First-principles data

Compound; Symmetry; Functional; Remark; ΔE_f [eV atom⁻¹]
strontium palladium zinc silicide Sr2Pd4ZnSi3; P-4m2; vdW-DF3-opt2; doubtful: it includes the strain energy of another functional's geometry; -0.72
calcium lanthanum rhodium sulfide CaLa2RhS6; R-3; SevenNet-0 (machine-learned potential); -; -1.46
SnGeTe3; Ima2; HSE; doubtful: it includes the strain energy of another functional's geometry; -0.06
monostrontium ruthenate; Imma; optB88-vdW; doubtful: it includes the strain energy of another functional's geometry; -2.20